DFT results

reaction Ti(CH3)2Cp2* → Ti(cyclo[CCHCHCHCH])(CH3)2(Cp)* + H* on Si-terminated C54-TiSi2(111) precovered with 8.8 Si per nm², 1.82 nm² cell; harmonic transition-state theory on RPBE//rev-vdW-DF2 (remark: a pose with a barely broken bond is lower; an adsorbed state may be short-lived; the search may have missed a lower arrangement of the layer; may be too fast, as any rise to the separated fragments isn't counted; the reactant is unbound in this method, so this means little); log10(k1/s⁻¹), forward step, T = 200 °C 0.8; log10(k1/s⁻¹), forward step, T = 300 °C 2.8; log10(k1/s⁻¹), forward step, T = 400 °C 4.1
single Ga_Si defect 5.6 Å beneath the Si-terminated ZrSi2(021) surface, axes c < a < b; rev-vdW-DF2; z(Ga) − z(top atoms of clean surface) -5.63 Å; off-site relaxation distance of gallium 0.12 Å; nearest Ga–Si separation 2.46 Å; nearest Ga–Zr separation 2.73 Å; q_Bader(Ga) -0.60 e; greatest distance moved by a host atom 0.07 Å
zinc-blende Si0.5Ge0.5, P on the Si site neighboring B on the Ge site, an ordered alloy, charge 0, C3v symmetry, local vibrational mode: the 2nd highest of 5; r2SCAN; kinetic energy distribution (KED) fraction for the B atom in the defect 0.77; maximum kinetic energy distribution (KED) fraction among the 3 silicon atoms 2.12 Å from the defect's boron 0.06; 2nd highest kinetic energy distribution (KED) fraction among the 3 silicon atoms 2.12 Å from the defect's boron 0.06; 3rd highest kinetic energy distribution (KED) fraction among the 3 silicon atoms 2.12 Å from the defect's boron 0.06; kinetic energy distribution (KED) fraction for the P atom in the defect 0.05; angle between ⟨111⟩ and the displacement of the defect B atom 0 deg
Ru (Fm-3m), in hydrostatic tension; r2SCAN (remark: run without spin, though a magnetic state lies lower at the highest stress; past the first instability in r2SCAN); mean stress σm in hydrostatic tension at 16% mean normal strain 48.3 GPa; mean stress σm in hydrostatic tension at 18% mean normal strain 47.0 GPa
bare Au(111), ordered monolayer of the amine C10H6F17N (R-NH2 → RNH2*, R = 1H,1H,2H,2H-perfluorodecyl), 2.29 molecules per nm², 1 per cell; optB88-vdW on rev-vdW-DF2 geometries (remark: this kind of calculation missed its lab check; such changes were mostly too negative; noisy by about 0.05 eV; without the herringbone reconstruction); change in work function after coating (Δφ) -0.94 eV
amorphous In-Ga-O with In:Ga = 1:2, O atom (bonded to 2 In and 2 Ga at 1.83 to 2.33 Å), defect-free, quenched sample 3; HSE06 on r²SCAN geometries (remark: such values missed their lab check; a learned potential made the glass); ¹⁷O NMR quadrupolar coupling parameter C_Q -2.39 MHz
anatase titanium dioxide (I41/amd), Bi on the Ti site, charge 0, spin 1/2, about D2d symmetry, nucleus: O with 3 Ti at 1.93 to 1.95 Å, 4.83 Å from the atom with the most spin, mean of 4 alike; r²SCAN on HSE06 geometries (remark: this charge is never the stable one); quadrupolar coupling constant χ of oxygen-17 -1.28 MHz; N↑ − N↓ in the atom's Voronoi cell 0.007 electrons
gaseous Sc(OH)(OEt)2⁺, doublet, cation of: diethoxo(hydroxo)scandium; ωB97X-D3(BJ); distance from the Sc centre to the nearest ligand O atom 1.806 Å; largest Sc–O separation between centre and ligand 2.155 Å; smallest O–Sc–O bond angle 108 deg; widest O–Sc–O angle 123 deg
cubic zinc-blende ZnO with Sc substituted on 8.33% of the cation sites and 4.17% of the cation sites left vacant for charge compensation, stress-free, one quasi-random Zn42Sc4O48 cell; LDA (remark: not checked against measurements); ΔE relative to wurtzite 8.5 meV per formula unit
(-111) HfF4 surface, reaction Hf* + 4 F* + 4 Sn(acac)2(g) → Hf vacancy + Hf(acac)4(g) + 4 SnF(acac)(g) at a top Hf atom (originally bonded to 6 F), 1.78 nm² cell; HSE06-D3(BJ)//r²SCAN+rVV10 (remark: r2SCAN+rVV10 missed its lab check on which materials etch); overall reaction energy, normalised to the number of atoms removed 1.94 eV
amorphous In-Ga-O with In:Ga = 1:1, O atom (bonded to 2 In and 2 Ga; 2.54 Å from the defect) at an O vacancy holding one H (charge +1; as H on metal; the missing O was bonded to 1 In and 2 Ga; nearest metals Ga at 1.9 Å, In at 2.2 Å, Ga at 2.4 Å, Ga at 2.9 Å and Ga at 3.5 Å); HSE06 on r²SCAN geometries (remark: such values missed their lab check; a learned potential made the glass); ¹⁷O NMR quadrupolar coupling parameter C_Q 3.02 MHz
amorphous In-Ga-Zn oxide (In:Ga:Zn = 10:1:1), In atom (neighbours O at 2.05, 2.13, 2.15, 2.28 and 2.29 Å; H at 1.92 Å; nearest metal In at 3.19 Å; 1.92 Å from the defect) at interstitial H (charge -1; as H on metal; nearest metals In at 1.9 Å, In at 2.1 Å, Ga at 2.3 Å, Ga at 2.6 Å and In at 2.8 Å); LAK on r²SCAN geometries (remark: such values missed their lab check, which had only other elements; a learned potential made the glass; usually not the lowest form at this charge); C_Q (e²qQ/h) of ¹¹⁵In -146 MHz; EFG tensor asymmetry 0.69
bare (010) surface of β-Ga2O3, reaction Ga* + 3 HCl(g) + THF(g) → Ga vacancy holding 3 H + GaCl3(THF)(g) at a top Ga atom (originally bonded to 3 O), 1.37 nm² cell; HSE06-D3(BJ)//r²SCAN+rVV10 (remark: not checked against measurements; the surface is metastable, as it has a lower form); overall reaction energy, normalised to the number of atoms removed -5.17 eV
amorphous 3:2:1 indium-gallium-zinc oxide, In atom (bonded to 5 O; to 6 O without the defect; 3.64 Å from the defect) at interstitial H (charge +1; as a hydroxyl; nearest metals Ga at 2.5 Å, In at 2.7 Å, Zn at 2.8 Å, Ga at 3.1 Å and In at 3.1 Å); HSE06 on r²SCAN geometries (remark: such values missed their lab check, which had only other elements; a learned potential made the glass; includes a lasting rearrangement of the glass); C_Q (e²qQ/h) of ¹¹⁵In -353 MHz
amorphous Ga-Zn oxide (Ga:Zn = 2:1), O atom (bonded to 2 Ga and 1 Zn; 2.91 Å from the defect) (the lower in coupling of 2 such) at an O vacancy with two H 3.4 and 5.8 Å away (charge +2; as one H on metal and a hydroxyl; the missing O was bonded to 2 Ga and 1 Zn; the metals nearest to the vacant site are Ga at 1.7 Å, Ga at 2.0 Å, Zn at 2.2 Å, Ga at 3.3 Å and Zn at 3.4 Å); r2SCAN (remark: such values missed their lab check; a learned potential made the glass; includes a lasting rearrangement of the glass); ¹⁷O NMR quadrupolar coupling parameter C_Q 4.85 MHz; EFG tensor asymmetry 0.38
Mo(acac)3 adsorbed on Mo(110) precovered with 1.1 acac per nm², 1.75 nm² cell, acac: acetylacetonate; rev-vdW-DF2 (remark: this method missed its lab check on clean surfaces; the layer rearranges into a higher form than its reference, and a lower one may exist; the search may have missed a lower arrangement of the layer); E_ads (negative if bound) -6.12 eV; adsorption energy difference from the bare surface (positive if weaker) 0.72 eV
adsorbate-free Ir (111) facet, intact adsorbed Al(NMe2)3, coverage 0.98 per nm²; r²SCAN on r²SCAN+rVV10 geometries; work function after adsorption 4.24 eV
additional gold atom in the amorphous Hf41Si11N48 matrix, relaxed from the largest voids, mean over sites; RPBE on r²SCAN geometries (remark: the same calculation in r2SCAN missed its lab check; a learned potential made the glass; single hops understate the barrier to diffusion); lowest single-hop migration barrier 1.39 eV; E_sol at the saddle point of the easiest hop, referenced to bulk Au 1.47 eV
rock salt GaN with Be on 12.5% of the cation sites and Ti on 12.5% of the cation sites, stress-free, one quasi-random Ga36Be6Ti6N48 cell; LDA (remark: the same calculation in r2SCAN+rVV10 missed its lab check); ΔE relative to wurtzite 646.1 meV per formula unit
amorphous Ga-Zn oxide (Ga:Zn = 1:5), O atom (of a hydroxyl; neighbours Zn at 1.92 Å (which has 4 O), Zn at 1.95 Å (4 O); H at 0.991 Å; 0.99 Å from the defect) at interstitial H (charge +1; as a hydroxyl; nearest metals Zn at 2.5 Å, Zn at 2.5 Å, Zn at 2.6 Å, Zn at 2.8 Å and Zn at 2.9 Å), 1 eV broadening, energy scale calibrated to ZnO's measured peak; LAK with a full core hole on r²SCAN geometries (remark: such values missed their lab check; a learned potential made the glass; includes a lasting rearrangement of the glass); O K-edge onset energy (σ = 0.25 Mb) 533.40 eV; O K-edge XAS centroid (528–548 eV) 539.49 eV; O K-edge XAS peak position (1st of 2 peaks) 535.1 eV; energy of the 2nd of 2 maxima in the oxygen K-edge X-ray absorption spectrum 538.7 eV
α-quartz SiO2(0001) surface with 9.7 geminal silanols/nm², band of the O-H stretch of hydrogen-bonded OH bonded to Si (the lower in wavenumber of 2 such; 2 modes per cell) at the reacting site before the step O-H* + SiMe3(NMe2) → O-SiMe3* + HNMe2, 1.4 nm² cell; rev-vdW-DF2 (remark: such values missed their lab check in r2SCAN+rVV10); intensity-weighted mean harmonic frequency 3261 1/cm
monoclinic hafnium oxide, vanadium on the Hf site, charge +2, spin 1/2, about C1 symmetry, nucleus: V with 6 O at 1.73 to 2.25 Å, part of the defect, 2.85 Å from the atom with the most spin; HSE06 (remark: not checked against measurements; a lower, rearranged state exists); vanadium-51 quadrupolar coupling CQ -3.09 MHz; asymmetry parameter of the electric-field-gradient (EFG) tensor 0.63
pristine β-Si3N4(0001), C atom (in CF2; bonded to 2 F, and to N of the surface) of reacted CF4 (split into CF2 (on N) and 2 × F (on Si)), coverage 0.67 per nm²; r²SCAN on r²SCAN+rVV10 geometries (remark: the surface is metastable, as it has a lower form; other products may be lower); Bader effective charge of carbon in the ground state 2.24 e
w-aluminum nitride, Li on the Al site neighboring B on the Al site, charge -1, C1 symmetry, local vibrational mode: the only one found about its light atoms, mostly of atoms other than the defect's B and Li, in a phonon gap; r2SCAN (remark: further local modes may be missing); squared amplitude of the normalized mass-weighted eigenvector on a N atom close to the defect 0.14; squared amplitude of the normalised mass-weighted eigenvector on one N atom at a distance of 1.96 Å from the defect Li 0.10; kinetic energy distribution (KED) fraction for the Li atom in the defect 0.09; squared amplitude of the normalised mass-weighted eigenvector on one N atom at a distance of 1.60 Å from the defect B 0.08; squared amplitude of the normalised mass-weighted eigenvector on one N atom at a distance of 1.67 Å from the defect B 0.05; squared amplitude of the normalised mass-weighted eigenvector on one N atom at a distance of 1.69 Å from the defect B 0.03
Si0.5Ge0.5 (001) 2x1, clean, fully strained to Si, in-plane strain −2.0%, reaction Se (adatom) + Si (top layer) → Se (top layer) + Si (adatom) (an adatom's exchange into the top layer), 2.36 nm² cell; r²SCAN+rVV10 (remark: not checked against measurements; one random arrangement of the alloy); energy barrier 1.74 eV; activation energy of the reverse reaction 1.33 eV
a regular Si-Si bond with added F near the interface of SiO2 on relaxed Si0.5Ge0.5(001), 0.7 Å into the Si0.5Ge0.5 from interface 2; HSE06 (remark: one site in one model; a metastable level; this method missed its lab check); thermodynamic charge-state transition energy (+1/0) from the valence band top of Si0.5Ge0.5 0.50 eV
amorphous carbon-doped silicon oxide (SiCOH) with a methyl/Si molar ratio of unity (represented by Si22C22O33H66), one NO molecule, at one cell's lowest site, centred 2.72 Å from the nearest atom of the undisturbed glass, closest contact O to H 2.57 Å; r²SCAN on r²SCAN+rVV10 geometries (remark: not checked against measurements; the glass is a bond-switching model; the search can miss sites where the gas takes an electron or reacts); incorporation energy E_inc (free-gas reference, negative means bound) -0.08 eV
clean strained-Si (001) surface (2×1, +1.5% in-plane strain), neutral Te atom on Si's site, 2.44 nm² cell; rev-vdW-DF2//r²SCAN+rVV10 (remark: r2SCAN+rVV10 missed its lab check; includes a rearrangement of the surface; its electronic state is in doubt; may include the trapping of the dopant's carrier); layer-9-to-top-layer segregation energy, negative values favour segregation -3.04 eV; segregation energy from the ninth to the fourth atomic layer (under a dimer row), negative if favourable -1.33 eV
Be on W's site in amorphous W2C, mean over sites; r2SCAN (remark: not checked against measurements; a learned potential made the glass); formation energy of the substitutional atom, bulk Be and W references 0.05 eV
interstitial hydrogen in amorphous indium tungsten oxide (In:W = 14:1), 156-atom sample no. 4, Fermi level at the conduction band minimum, against ½H2; DD-PBE0 (remark: a learned potential made the glass; not checked against measurements; includes a lasting rearrangement of the glass); formation energy of a hydroxyl with two nearby trapped electrons at the most stable site in charge state -1 -0.37 eV
amorphous 2:1:1 indium-gallium-zinc oxide, O atom (bonded to 4 In; 3.13 Å from the defect) at an O vacancy (charge +2; the missing O was bonded to 1 In and 2 Ga; nearest metals Ga at 1.7 Å, Ga at 2.2 Å, In at 2.3 Å, Zn at 3.1 Å and In at 3.3 Å); r2SCAN (remark: not checked against measurements; a learned potential made the glass; includes a lasting rearrangement of the glass; without the cell's charged background, about 0.2 eV higher per unit of positive charge; with the core hole its sign may differ); initial-state O 1s core-level binding energy shift relative to the O average in the defect-free film -0.05 eV; change in the atom's initial-state O 1s binding energy on introducing the defect 0.14 eV
hexagonal La2O3 (P-3m1), N on O's site next to Zr on La's site, in its lowest form at each charge; HSE06 (remark: not checked against measurements); E_f(strained) − E_f(unstrained) for q = -2 at EF = E_VBM, hydrostatic ΔV/V0 = -1.5% 15 meV; E_f(strained) − E_f(unstrained) for q = -2 at EF = E_VBM, hydrostatic ΔV/V0 = +1.5% -32 meV; change in defect formation energy at -2% biaxial strain in the (001) plane for charge state -2, with the Fermi level at the VBM -40 meV; formation enthalpy change of the defect in charge state -2 with uniaxial loading along [100] to -1% strain, preferred orientation, Fermi energy at the valence-band edge -93 meV; formation enthalpy change of the defect in charge state -2 with uniaxial loading along [100] to +1% strain, preferred orientation, Fermi energy at the valence-band edge -109 meV